Simulation summary

interstitial hydrogen in low-density amorphous InGaZnO4 (4.75 g/cm³), mean value from 3 sites, O(hydroxyl) cation environment 2 × In + 1 × Zn; hybrid DFT (HSE06) (remark: a learned potential made the glass; not checked against measurements); lowest single-hop barrier, charge +1, proton hopping to another O: 0.65 eV